Simulation summary

Compound; Space group; System; Theory; Remark; Result
Al3Cu2Co2; Cm; neutral Co antisite on the Al site (next to 2 Al, 5 Co and 3 Cu), 35-atom supercell; r²SCAN+rVV10; -; "average DOS within approximately ±0.4 eV of the Fermi level 0.398 states/eV per atom; spin polarisation near the Fermi level -31.83 %; net spin magnetic moment per cell 14.96 μB; largest atomic spin magnetic moment 1.845 μB"
Pd4La2Ge3Si; P-4m2; neutral Ge-site vacancy (5-fold site), 30-atom supercell; PBEsol; -; average DOS within approximately ±0.4 eV of the Fermi level 0.568 states/eV per atom
1T-PdSe2; -; -; r²SCAN+rVV10; -; average DOS within approximately ±0.4 eV of the Fermi level 0.373 states/eV per atom
BiCu; -; In-on-Bi substitution (11-fold site) in a sheet, 1 out of 16; HSE06; -; average DOS within approximately ±0.4 eV of the Fermi level 0.260 states/eV per atom
MoTa2N3; P-6m2; neutral N-site vacancy (next to 6 Ta), 24-atom supercell; LDA; -; average DOS within approximately ±0.4 eV of the Fermi level 0.378 states/eV per atom
NiZr3; Cmcm; -; r²SCAN; -; average DOS within approximately ±0.4 eV of the Fermi level 1.044 states/eV per atom
Ga2Pt4FeMn; P4/mmm; Os-on-Fe substitution, 1 out of 4; r²SCAN+rVV10; -; "average DOS within approximately ±0.4 eV of the Fermi level 0.388 states/eV per atom; spin polarisation near the Fermi level -19.59 %; net spin magnetic moment per cell 30.17 μB; largest atomic spin magnetic moment 4.089 μB"
SnInAu; P63mc; neutral Sn-site vacancy, 24-atom supercell; r²SCAN+SOC; -; average DOS within approximately ±0.4 eV of the Fermi level 0.405 states/eV per atom
Pt2TiTa2Se10; P1; neutral Pt-site vacancy (site 1 of 2), 30-atom supercell; HSEsol; -; average DOS within approximately ±0.4 eV of the Fermi level 0.171 states/eV per atom
CoWZrSi2; I-4m2; neutral Si antisite on the W site, 25-atom supercell; AM05; -; "average DOS within approximately ±0.4 eV of the Fermi level 0.811 states/eV per atom; spin polarisation near the Fermi level -9.13 %; net spin magnetic moment per cell 3.159 μB; largest atomic spin magnetic moment 1.454 μB"
Sc3GeS2; P-3m1; -; HSE06; -; average DOS within approximately ±0.4 eV of the Fermi level 0.297 states/eV per atom
HfSnPt2Se8; C2/m; -; OFR2; -; average DOS within approximately ±0.4 eV of the Fermi level 0.214 states/eV per atom
Al5TaTi4; P4/mmm; Ga-on-Al substitution (site 2 of 3), 1 out of 20; r²SCAN; -; average DOS within approximately ±0.4 eV of the Fermi level 0.727 states/eV per atom
Cu3SrSi2; P63/mmc; -; vdW-DF3-opt1; -; average DOS within approximately ±0.4 eV of the Fermi level 0.376 states/eV per atom
Na4PtO4; I4/m; -; LDA; doubtful: a missing or small moment may come from starting with too little spin, or none; average DOS within approximately ±0.4 eV of the Fermi level 0.755 states/eV per atom
Al3InSc12; P4/mmm; -; r²SCAN; -; average DOS within approximately ±0.4 eV of the Fermi level 1.312 states/eV per atom
Nb3TiZr3N8; R-3m; -; HSE06; -; average DOS within approximately ±0.4 eV of the Fermi level 0.287 states/eV per atom
MgY3Ag4; P4/mmm; -; rev-vdW-DF2; -; average DOS within approximately ±0.4 eV of the Fermi level 0.763 states/eV per atom
AlIn3N3As; P3m1; -; HSE06; -; average DOS within approximately ±0.4 eV of the Fermi level 0.052 states/eV per atom
MgLa2CoC; P4/mmm; Fe substituting for Co, 1 in 6; r²SCAN+rVV10; -; average DOS within approximately ±0.4 eV of the Fermi level 0.618 states/eV per atom
InPd6Sb; P-6m2; Pb-on-In substitution, 1 out of 6; HSE06; -; average DOS within approximately ±0.4 eV of the Fermi level 0.301 states/eV per atom
AuPd3La2P4; P-4m2; neutral P antisite on the Pd site (4-fold site), 40-atom supercell; vdW-DF3-opt2; -; average DOS within approximately ±0.4 eV of the Fermi level 0.374 states/eV per atom
Hf4ScN4; I4/m; -; HSE06; -; average DOS within approximately ±0.4 eV of the Fermi level 0.283 states/eV per atom
A15 W; -; -; AM05; -; average DOS within approximately ±0.4 eV of the Fermi level 0.431 states/eV per atom